Calculated properties

- CaBiSbO4 (C2/m), (2,2) superlattice: r2SCAN (remark: doubtful: it includes the strain energy of another functional's geometry) formation energy -1.91 eV per atom
- CsKTlGaPb2 (Pm), (2,2) superlattice: r²SCAN+D3(BJ) (remark: doubtful: it includes the strain energy of another functional's geometry) formation energy -0.20 eV per atom